- GeSiW(110) (space group Cmcm), t$_{film}$ = 12.1 Å: r2SCAN+rVV10 DOS within ~0.2 eV of E$_{F}$ 0.377 states/eV per atom
- LiZn, (001)-cut slab, about 7 Å thick, with cadmium in place of the outermost lithium: LDA WF 4.25 eV
- Sn3SSe5 (space group Cm), sheet, 1 layer: MACE-MPA-0+D3(BJ) (machine-learned potential) enthalpy of formation -0.34 eV per atom
- Na$_{2}$FeO$_{4}$ (sodium ferrate(VI)) (space group Cmcm), neutral Na vacancy ($\mathrm{V_{Na}}$) (6-fold site), 28-atom supercell: PBE total magnetization of the cell 7 μB, highest spin moment of any atom 1.072 μB
- LaO$_{8}$Ta$_{2}$Y (space group P2): PBEsol theoretical density 7.736 g cm⁻³, average nearest-neighbor distance 1.992 Å, lattice parameter a 5.198 Å, b lattice parameter 5.552 Å, lattice constant c 5.378 Å, β (conventional cell) 96.99 deg
- LaY (space group P$\bar{6}$m2): PBEsol volume 32.9 Å³/atom
- Ni2AsSb (space group P-6m2), neutral As-on-Ni antisite, 32-atom cell: PBE DOS within ~0.4 eV of E$_{F}$ 0.561 states/eV per atom
- Hf5C2N3 (space group C2/m), S substituting for N (site 2 of 2), 1 in 9: PBE (remark: doubtful) substitutional energy 1.79 eV
- full-Heusler Co$_{2}$SnZr(110), t$_{film}$ = 8.8 Å: PBEsol magnetic moment per atom 0.20 μB/atom
- Ga3AlSb4 (space group Pm): PBE calculated ε(lowest unoccupied) − ε(highest occupied) 0.021 eV
- ordered Ge$_{0.3}$Si$_{0.7}$ (space group Imm2): r2SCAN VRH shear modulus G 65.39 GPa, polycrystalline Young's modulus (Hill) 157.8 GPa
- In4PAs3 (space group Amm2): SevenNet-l3i5 (machine-learned potential) bulk elastic modulus 50 GPa
- AlAs$_{2}$Ga$_{2}$P(11$\bar{2}$0) (space group P3m1), t$_{film}$ = 4.0 Å: PBE VBM depth below vacuum 5.46 eV
- MoSi2-type AlAu2 (space group I4/mmm): EAM (force field) volume 17.4 Å³/atom
- ordered Sc$_{0.6}$In$_{0.4}$N(100) (space group C2/m), t$_{film}$ = 13.8 Å: PBEsol average nearest-neighbor distance 2.173 Å, slab thickness d between the centres of the outermost atoms 12.63 Å, shortest interatomic distance 1.991 Å
- CaMgS2 (space group R-3m), In substituting for Mg, 1 in 7: PBE total magnetization of the cell 1 μB, highest spin moment of any atom 0.239 μB